{"formula": "silylation channel of the gas-phase SiH2I2 + Si2H6 reaction leading to SiH3SiHI2 + SiH4", "xc": "PW6B95-D3(BJ)//ωB97X-D3(BJ)", "remark": "not checked against measurements", "Δ‡H at 298 K (singlet PES, referenced to separated reactants) [kJ mol⁻¹]": 217.0}
{"formula": "gas-phase ligand-exchange reaction NbCl5 + SiH3N(CH3)2 → Nb(N(CH3)2)Cl4 + SiH3Cl", "xc": "r2SCAN-D4//ωB97X-D3(BJ)", "remark": "not checked against measurements", "Δ‡H at 298 K (singlet PES, referenced to separated reactants) [kJ mol⁻¹]": 20.7}
{"formula": "the gas-phase reaction Mo(OiPr)6 + NH3 → Mo(NH2)(OiPr)5 + iPrOH", "xc": "PBE0-D3(BJ)", "remark": "not checked against measurements; the barrier from the reactants' complex may be much higher", "one-step activation enthalpy at 298 K relative to the separated reactants [kJ mol⁻¹]": 92.0, "activation entropy at 298 K and 1 bar for a single step, relative to separated reactants [J/(mol K)]": -190}
{"formula": "the gas-phase reaction ZrEt(OMe)3 → ZrH(OMe)3 + C2H4", "xc": "ωB97M-V//PBE0-D3(BJ)", "remark": "not checked against measurements", "single-step enthalpy barrier at 298 K [kJ mol⁻¹]": 135.8, "Gibbs free energy of activation at 298 K and 1 bar (one step) [kJ mol⁻¹]": 141, "Gibbs free energy of activation at 500 K and 1 bar (one step) [kJ mol⁻¹]": 143, "Gibbs free energy of activation at 700 K and 1 bar (one step) [kJ mol⁻¹]": 146}
{"formula": "gas-phase formation of MoO(NH2NH)F3 and HF from MoOF4 and N2H4 by protonolysis", "xc": "CCSD(T)//ωB97X-D3(BJ)", "remark": "the same calculation in ωB97M-V missed its lab check on activation energies; its basis overbinds saddles with such heavy atoms, so the barrier is probably too low", "Δ‡H at 298 K (singlet PES, referenced to separated reactants) [kJ mol⁻¹]": -16.0}
{"formula": "the gas-phase protolysis Ir(EtCp)(cod) + CH3OH → Ir(CH3O)(cod) + EtCpH", "case": "EtCpH: 1-ethylcyclopentadiene, cod: 1,5-cyclooctadiene", "xc": "PBE0-D3(BJ)//ωB97X-D3(BJ)", "remark": "the same calculation in ωB97M-V missed its lab check on activation energies; the saddle lies below the separated products; part of the path wasn't followed, so the barrier may be higher", "Δ‡H at 298 K (singlet PES, referenced to separated reactants) [kJ mol⁻¹]": 98.6}
{"formula": "gas-phase oxidative addition Ru(acac)2(CO) + NH3 → RuH(acac)2(NH2)(CO)", "case": "acac: acetylacetonate", "xc": "PW6B95-D3(BJ)//ωB97X-D3(BJ)", "remark": "the same calculation in ωB97M-V missed its lab check on activation energies", "Δ‡H at 298 K (singlet PES, referenced to separated reactants) [kJ mol⁻¹]": 206.6}
{"formula": "gas-phase oxidative addition of HCl to Co(CO)3 to form CoHCl(CO)3", "xc": "PW6B95-D3(BJ)//ωB97X-D3(BJ)", "remark": "the same calculation in ωB97M-V missed its lab check on activation energies", "298 K activation enthalpy for the doublet channel measured from the separated-reactant asymptote [kJ mol⁻¹]": -4.7}
{"formula": "gas-phase reaction HfCp2Me2 + HF → HfCp2MeF + CH4", "xc": "PBE0-D3(BJ)", "remark": "not checked against measurements; the reactants first form a complex; the barrier from the reactants' complex may be much higher", "one-step activation enthalpy at 298 K relative to the separated reactants [kJ mol⁻¹]": -1.4, "activation entropy at 298 K and 1 bar for a single step, relative to separated reactants [J/(mol K)]": -151}
{"formula": "gas-phase reaction Ti(OEt)4 → Ti(OH)(OEt)3 + C2H4", "xc": "PBE0-D3(BJ)", "remark": "not checked against measurements", "single-step enthalpy barrier at 298 K [kJ mol⁻¹]": 260.6, "activation entropy ΔS‡ at T = 298 K and p = 1 bar for a single step [J/(mol K)]": -4}
{"formula": "the gas-phase reaction Hf(nPr)(OMe)3 → HfH(OMe)3 + propene", "xc": "ωB97M-V//PBE0-D3(BJ)", "remark": "not checked against measurements", "single-step enthalpy barrier at 298 K [kJ mol⁻¹]": 138.6, "Gibbs free energy of activation at 298 K and 1 bar (one step) [kJ mol⁻¹]": 142, "Gibbs free energy of activation at 500 K and 1 bar (one step) [kJ mol⁻¹]": 143, "Gibbs free energy of activation at 700 K and 1 bar (one step) [kJ mol⁻¹]": 143}
{"formula": "gas-phase formation of SiCl(CH3)2(NHNH2) and CH4 from SiCl(CH3)3 and N2H4 by protonolysis", "xc": "PBE0-D3(BJ)//ωB97X-D3(BJ)", "remark": "the same calculation in ωB97M-V missed its lab check on activation energies", "Δ‡H at 298 K (singlet PES, referenced to separated reactants) [kJ mol⁻¹]": 202.0}